a-GaZnO (Ga:Zn = 1:1), O vacancy (charge +1; the missing O was bonded to 2 Ga and 1 Zn; nearest metals Zn at 1.5 Å, Ga at 1.8 Å, Ga at 3.0 Å, Ga at 3.1 Å and Ga at 3.3 Å) by LAK on r2SCAN geometries (remark: not checked against measurements; a learned potential made the glass; this form is never the stable one in HSE06) => rms EPR linewidth ΔB_rms (whole pattern, In, Ga and H hyperfine structure) 91.6 mT, second-moment width √M2 of the full In, Ga and H ESR hyperfine envelope omitting the nucleus with the largest share of M2 2.5 mT, PR_spin (fraction of cell, ≈160 atoms) 0.039